* amorphous In-Ga-Zn-O (In:Ga:Zn = 2:2:1), Ga atom (bonded to 4 O at 1.79 to 1.87 Å), defect-free, quenched sample 4: r2SCAN meta-GGA (remark: such values missed their lab check; a learned potential made the glass; the sign means little, as η is near 1) quadrupole coupling C_Q of ⁷¹Ga 16.9 MHz, field-gradient asymmetry η 0.98
* a-InGaZnO₄ obtained at a quenching rate of 270 K ps⁻¹, Ga atom (bonded to 4 O; 3.24 Å from the defect) at interstitial H (charge -1; as H on metal; nearest metals Ga at 1.6 Å, Ga at 2.3 Å, In at 2.5 Å, Ga at 3.0 Å and Ga at 3.2 Å): LAK on r2SCAN geometries (remark: such values missed their lab check; a learned potential made the glass; usually not the lowest form at this charge) quadrupole coupling C_Q of ⁷¹Ga -15.8 MHz
* amorphous Ga-Zn-O with Ga:Zn = 1:1, Ga atom (bonded to 4 O; 3.80 Å from the defect) at an O vacancy (charge 0; the missing O was bonded to 1 Ga and 3 Zn; nearest metals Ga at 1.6 Å, Zn at 1.8 Å, Zn at 2.5 Å, Zn at 2.7 Å and Ga at 3.6 Å): r2SCAN meta-GGA (remark: such values missed their lab check; a learned potential made the glass) quadrupole coupling C_Q of ⁷¹Ga 19.6 MHz, field-gradient asymmetry η 0.15
* amorphous In-Ga-Zn-O (In:Ga:Zn = 1:1:2), Ga atom (bonded to 4 O; 3.60 Å from the defect) at interstitial H (charge -1; as H on metal; nearest metals Zn at 1.7 Å, In at 1.9 Å, Ga at 2.9 Å, Zn at 3.4 Å and Zn at 3.5 Å): LAK on r2SCAN geometries (remark: such values missed their lab check; a learned potential made the glass; usually not the lowest form at this charge; the sign means little, as η is near 1) quadrupole coupling C_Q of ⁷¹Ga 10.1 MHz
* amorphous In-Ga-Zn-O (In:Ga:Zn = 4:1:1), Ga atom (bonded to 4 O; 2.81 Å from the defect) at interstitial H (charge -1; as H on metal; nearest metals In at 1.9 Å, In at 2.0 Å, Ga at 2.8 Å, In at 3.0 Å and In at 3.1 Å): r2SCAN meta-GGA (remark: such values missed their lab check; a learned potential made the glass; usually not the lowest form at this charge) quadrupole coupling C_Q of ⁷¹Ga 22.7 MHz, field-gradient asymmetry η 0.48
* amorphous Ga-Zn-O with Ga:Zn = 2:1, Ga atom (bonded to 4 O; 3.74 Å from the defect) at an O vacancy holding one H (charge -1; as H on metal; the missing O was bonded to 3 Ga; nearest metals Ga at 1.4 Å, Ga at 1.6 Å, Ga at 2.2 Å, Ga at 3.4 Å and Zn at 3.4 Å): HSE06 on r2SCAN geometries (remark: such values missed their lab check; a learned potential made the glass; metals trap two of the electrons, and in HSE06 such forms are almost never as stable as charge +1) quadrupole coupling C_Q of ⁷¹Ga 10.2 MHz
* amorphous Ga₂O₃, Ga atom (bonded to 4 O; 3.88 Å from the defect) at interstitial H (charge -1; as H on metal; nearest metals Ga at 1.6 Å, Ga at 2.0 Å, Ga at 2.7 Å, Ga at 2.8 Å and Ga at 3.2 Å): r2SCAN meta-GGA (remark: such values missed their lab check; a learned potential made the glass; usually not the lowest form at this charge) quadrupole coupling C_Q of ⁷¹Ga 16.6 MHz, field-gradient asymmetry η 0.58
* amorphous In-Ga-Zn-O (In:Ga:Zn = 2:3:1), Ga atom (bonded to 4 O; 3.25 Å from the defect) at interstitial H (charge -1; as a hydroxyl; nearest metals Zn at 2.5 Å, Ga at 2.5 Å, Ga at 2.6 Å, Ga at 2.8 Å and Ga at 3.2 Å): HSE06 on r2SCAN geometries (remark: such values missed their lab check; a learned potential made the glass; metals trap two of the electrons, and in HSE06 such forms are almost never as stable as charge +1) quadrupole coupling C_Q of ⁷¹Ga -18.8 MHz
* amorphous In-Ga-O with In:Ga = 1:1, Ga atom (bonded to 4 O; 3.69 Å from the defect) at an O vacancy holding one H (charge +1; as H on metal; the missing O was bonded to 3 In; nearest metals In at 2.0 Å, In at 2.1 Å, In at 2.5 Å, Ga at 3.2 Å and In at 3.5 Å): r2SCAN meta-GGA (remark: such values missed their lab check; a learned potential made the glass) quadrupole coupling C_Q of ⁷¹Ga 21.0 MHz, field-gradient asymmetry η 0.28
* amorphous In-Ga-Zn-O (In:Ga:Zn = 3:1:2), Ga atom (bonded to 5 O at 1.80 to 1.99 Å), defect-free, quenched sample 6: r2SCAN with semicore states (remark: such values missed their lab check; a learned potential made the glass) quadrupole coupling C_Q of ⁷¹Ga -6.3 MHz
* amorphous In-Ga-Zn-O (In:Ga:Zn = 1:3:6), Ga atom (bonded to 4 O at 1.82 to 1.91 Å), defect-free, quenched sample 1: HSE06 on r2SCAN geometries (remark: such values missed their lab check; a learned potential made the glass) quadrupole coupling C_Q of ⁷¹Ga 12.4 MHz
* amorphous In-Ga-Zn-O (In:Ga:Zn = 3:1:1), Ga atom (bonded to 5 O at 1.88 to 2.01 Å), defect-free, quenched sample 2: r2SCAN meta-GGA (remark: such values missed their lab check; a learned potential made the glass) quadrupole coupling C_Q of ⁷¹Ga 7.2 MHz, field-gradient asymmetry η 0.14
* amorphous In-Ga-Zn oxide (In:Ga:Zn = 2:1:2), Ga atom (bonded to 5 O; 3.52 Å from the defect) at an O vacancy holding one H (charge -1; as H on metal; the missing O was bonded to 1 In, 1 Ga and 1 Zn; nearest metals Ga at 1.9 Å, Zn at 1.9 Å, In at 2.2 Å, In at 3.5 Å and Ga at 3.5 Å): r2SCAN meta-GGA (remark: such values missed their lab check; a learned potential made the glass; it may ionize in a larger cell; metals trap two of the electrons, and in HSE06 such forms are almost never as stable as charge +1) quadrupole coupling C_Q of ⁷¹Ga 11.5 MHz, field-gradient asymmetry η 0.42
* amorphous In-Ga-O with In:Ga = 1:5, Ga atom (bonded to 4 O; 3.67 Å from the defect) at an O vacancy holding one H (charge -1; as H on metal; the missing O was bonded to 1 In and 2 Ga; nearest metals Ga at 1.9 Å, In at 2.0 Å, Ga at 2.4 Å, Ga at 3.4 Å and Ga at 3.6 Å): LAK on r2SCAN geometries (remark: such values missed their lab check; a learned potential made the glass; metals trap two of the electrons, and in HSE06 such forms are almost never as stable as charge +1) quadrupole coupling C_Q of ⁷¹Ga -15.3 MHz
* amorphous Ga-Zn-O with Ga:Zn = 1:5, Ga atom (bonded to 4 O; 3.09 Å from the defect) at an O vacancy (charge +2; the missing O was bonded to 1 Ga and 2 Zn; nearest metals Zn at 2.3 Å, Zn at 2.6 Å, Zn at 2.7 Å, Zn at 2.7 Å and Ga at 3.1 Å): r2SCAN meta-GGA (remark: such values missed their lab check; a learned potential made the glass; includes a lasting rearrangement of the glass) quadrupole coupling C_Q of ⁷¹Ga 25.8 MHz, field-gradient asymmetry η 0.72
* amorphous In-Ga-Zn-O (In:Ga:Zn = 2:1:1), Ga atom (bonded to 4 O at 1.83 to 1.92 Å), defect-free, quenched sample 7: r2SCAN meta-GGA (remark: such values missed their lab check; a learned potential made the glass) quadrupole coupling C_Q of ⁷¹Ga 23.9 MHz, field-gradient asymmetry η 0.60
* amorphous In-Ga-O with In:Ga = 1:2, Ga atom (bonded to 5 O; 3.79 Å from the defect) at interstitial H (charge -1; as H on metal; nearest metals Ga at 1.5 Å, In at 3.0 Å, In at 3.0 Å, Ga at 3.1 Å and Ga at 3.2 Å): r2SCAN meta-GGA (remark: such values missed their lab check; a learned potential made the glass; usually not the lowest form at this charge; the sign means little, as η is near 1) quadrupole coupling C_Q of ⁷¹Ga 15.3 MHz, field-gradient asymmetry η 0.98
* amorphous In-Ga-Zn-O (In:Ga:Zn = 1:2:1), Ga atom (bonded to 4 O; 3.86 Å from the defect) at interstitial H (charge -1; as a hydroxyl; nearest metals Ga at 2.4 Å, In at 2.5 Å, Ga at 3.0 Å, In at 3.3 Å and Ga at 3.3 Å): HSE06 on r2SCAN geometries (remark: such values missed their lab check; a learned potential made the glass; metals trap two of the electrons, and in HSE06 such forms are almost never as stable as charge +1; includes a lasting rearrangement of the glass) quadrupole coupling C_Q of ⁷¹Ga 19.6 MHz
* amorphous In-Ga-Zn oxide (In:Ga:Zn = 3:2:1), Ga atom (bonded to 4 O; 3.66 Å from the defect) at interstitial H (charge +1; as a hydroxyl; nearest metals Ga at 2.4 Å, Ga at 2.7 Å, In at 2.8 Å, Ga at 3.1 Å and Ga at 3.4 Å): HSE06 on r2SCAN geometries (remark: such values missed their lab check; a learned potential made the glass) quadrupole coupling C_Q of ⁷¹Ga 10.8 MHz
* amorphous In-Ga-Zn oxide (In:Ga:Zn = 4:2:3), Ga atom (with a share of the trapped electrons; neighbours O at 1.85, 1.96 and 1.98 Å; nearest metal Zn at 2.46 Å; 2.91 Å from the defect) at an O vacancy holding one H (charge -1; as H on metal; the missing O was bonded to 2 In and 1 Ga; nearest metals In at 1.9 Å, In at 2.1 Å, Ga at 2.9 Å, In at 3.1 Å and Ga at 3.2 Å): r2SCAN meta-GGA (remark: such values missed their lab check; a learned potential made the glass; it may ionize in a larger cell; metals trap two of the electrons, and in HSE06 such forms are almost never as stable as charge +1; includes a lasting rearrangement of the glass) quadrupole coupling C_Q of ⁷¹Ga 28.0 MHz, field-gradient asymmetry η 0.61
* amorphous In-Ga-Zn oxide (In:Ga:Zn = 5:1:3), Ga atom (bonded to 4 O at 1.84 to 1.87 Å), defect-free, quenched sample 4: r2SCAN meta-GGA (remark: such values missed their lab check; a learned potential made the glass) quadrupole coupling C_Q of ⁷¹Ga -10.7 MHz, field-gradient asymmetry η 0.47
* amorphous In-Ga-Zn oxide (In:Ga:Zn = 1:3:2), Ga atom (bonded to 4 O; 2.37 Å from the defect) at interstitial H (charge -1; as a hydroxyl; nearest metals Ga at 2.4 Å, Ga at 2.4 Å, In at 2.6 Å, In at 2.6 Å and Ga at 3.0 Å): r2SCAN meta-GGA (remark: such values missed their lab check; a learned potential made the glass; it may ionize in a larger cell; metals trap two of the electrons, and in HSE06 such forms are almost never as stable as charge +1) quadrupole coupling C_Q of ⁷¹Ga 17.9 MHz, field-gradient asymmetry η 0.34